crystal & symmetry & case & method & remark & result \\
\hline
orthorhombic Ta4Au & Fmmm, no. 69 & -2% isotropic strain within the (010) plane & r²SCAN & - & density of states N(E) averaged over approximately EF ± 0.2 eV 0.840 states/eV per atom; ΔE vs. the undeformed cell 15.17 meV per atom; ⟨σ∥⟩ (tension positive) -6.809 GPa \\
trigonal Au2Cd3 & P-3m1, no. 164 & - & r2SCAN+rVV10 & - & density of states N(E) averaged over approximately EF ± 0.2 eV 0.323 states/eV per atom \\
hexagonal HfIrGe & P-6m2, no. 187 & - & vdW-DF-cx & - & density of states N(E) averaged over approximately EF ± 0.2 eV 0.649 states/eV per atom; Fermi velocity averaged over the Fermi surface 4.372 10⁵ m/s \\
hexagonal TiCoGe & P-62m, no. 189 & +2.4% isotropic strain within the (0001) plane & BEEF-vdW & doubtful: the average over energy may be far from the value at the Fermi level itself, and can even change the other way & density of states N(E) averaged over approximately EF ± 0.2 eV 0.838 states/eV per atom \\
trigonal Ti3VC2Sb2 & P3m1, no. 156 & - & GGA-PBEsol & - & density of states N(E) averaged over approximately EF ± 0.2 eV 0.510 states/eV per atom; shear modulus (VRH average) 79.06 GPa; Young's modulus E in the Hill approximation 203.1 GPa; second-order elastic constant C11 248.4 GPa; second-order elastic constant C12 140.1 GPa; second-order elastic constant C13 92.79 GPa \\
tetragonal BaAu2InSn & I-4m2, no. 119 & - & GGA-PBEsol & - & density of states N(E) averaged over approximately EF ± 0.2 eV 0.467 states/eV per atom; shear modulus (VRH average) 22.67 GPa; Young's modulus E in the Hill approximation 61.09 GPa; second-order elastic constant C11 98.43 GPa; second-order elastic constant C12 37.06 GPa; second-order elastic constant C13 61.15 GPa \\
tetragonal Cs2ZnF5 & P4/mmm, no. 123 & - & GGA-PBEsol & doubtful: the average over energy may be far from the value at the Fermi level itself, and can even change the other way & density of states N(E) averaged over approximately EF ± 0.2 eV 0.868 states/eV per atom \\
monoclinic Sc2VC2 & C2/c, no. 15 & - & r2SCAN+SOC & - & density of states N(E) averaged over approximately EF ± 0.2 eV 0.473 states/eV per atom \\
hexagonal Sc2SeTe & P63/mmc, no. 194 & - & HSE & - & density of states N(E) averaged over approximately EF ± 0.2 eV 0.296 states/eV per atom \\
Nb3Ti3Ge2Si & P-62m & - & GGA-PBEsol & - & density of states N(E) averaged over approximately EF ± 0.2 eV 0.767 states/eV per atom; shear modulus (VRH average) 89.41 GPa; Young's modulus E in the Hill approximation 229.3 GPa; second-order elastic constant C11 289.4 GPa; second-order elastic constant C12 118.0 GPa; second-order elastic constant C13 128.6 GPa \\
orthorhombic In3SbSe2 & Immm, no. 71 & under 0.5 GPa & HSE12s & - & density of states N(E) averaged over approximately EF ± 0.2 eV 0.236 states/eV per atom \\
Ta2Sn & I4/mmm & - & mBEEF & - & density of states N(E) averaged over approximately EF ± 0.2 eV 0.429 states/eV per atom; Fermi velocity averaged over the Fermi surface 5.269 10⁵ m/s \\
tetragonal Hf4RhIn & P4/mmm, no. 123 & -1.2% isotropic strain within the (001) plane & TASK & - & density of states N(E) averaged over approximately EF ± 0.2 eV 0.496 states/eV per atom \\
PdAg2Sn4 & R-3m & on the lattice of PdCu2Sn4 & GGA-PBEsol & - & density of states N(E) averaged over approximately EF ± 0.2 eV 0.363 states/eV per atom \\
cubic Ca6InGaO2 & Fm-3m, no. 225 & under 1 GPa & r²SCAN & - & density of states N(E) averaged over approximately EF ± 0.2 eV 0.670 states/eV per atom \\
RhCu & I41/amd & - & GGA-PBEsol & - & density of states N(E) averaged over approximately EF ± 0.2 eV 1.346 states/eV per atom; Fermi velocity averaged over the Fermi surface 2.261 10⁵ m/s; shear modulus (VRH average) 81.47 GPa; Young's modulus E in the Hill approximation 218.2 GPa; second-order elastic constant C11 283.7 GPa; second-order elastic constant C12 199.4 GPa \\
hexagonal Ti4GeSiC2 & P-6m2, no. 187 & - & GGA-PBEsol & - & density of states N(E) averaged over approximately EF ± 0.2 eV 0.377 states/eV per atom; shear modulus (VRH average) 124.5 GPa; Young's modulus E in the Hill approximation 301.4 GPa; second-order elastic constant C11 318.6 GPa; second-order elastic constant C12 82.62 GPa; second-order elastic constant C13 108.0 GPa \\
tetragonal TmBi2Se4Br & P4/mmm, no. 123 & - & HSE & - & density of states N(E) averaged over approximately EF ± 0.2 eV 0.672 states/eV per atom; spin polarization near the Fermi level -77.38 %; largest local magnetic moment (spin contribution) 1.446 μB \\
YInH6 & R-3m & - & r²SCAN & - & density of states N(E) averaged over approximately EF ± 0.2 eV 0.112 states/eV per atom \\
tetragonal Sc2AuIn & P4/mmm, no. 123 & under 0.5 GPa & BLYP & - & density of states N(E) averaged over approximately EF ± 0.2 eV 0.844 states/eV per atom \\
orthorhombic Ba2CuS3 & Immm, no. 71 & - & LDA+U & - & density of states N(E) averaged over approximately EF ± 0.2 eV 0.128 states/eV per atom \\
tetragonal Hf4CN2 & I-4m2, no. 119 & - & SOGGA & - & density of states N(E) averaged over approximately EF ± 0.2 eV 0.552 states/eV per atom \\
orthorhombic Ti2In & Cmcm, no. 63 & -2.25% isotropic strain within the (001) plane & HSEsol & - & density of states N(E) averaged over approximately EF ± 0.2 eV 0.457 states/eV per atom; ΔE vs. the undeformed cell 17.87 meV per atom; ⟨σ∥⟩ (tension positive) -7.577 GPa \\
trigonal HfMoSi2C4 & P3m1, no. 156 & - & DFT-LDA & - & density of states N(E) averaged over approximately EF ± 0.2 eV 0.289 states/eV per atom \\